## FePdAl2 intermetallic in #123, (110) face, 4.1 Å film
PBEsol+SOC results
electron work function: 4.5 eV